First-principles data

compound	case	functional	remark	reverse activation barrier from the separately adsorbed products [eV]
the reaction HI* → H* + I* on Mo(110) precovered with 10.7 O per nm²	1.12 nm² cell	optB88-vdW//rev-vdW-DF2	the same calculation in rev-vdW-DF2 missed its lab check on clean surfaces' barriers; the layer rearranges into a lower form than its reference; the layer has a lower arrangement that the search missed; the saddle is mainly another motion than the bond's breaking	2.00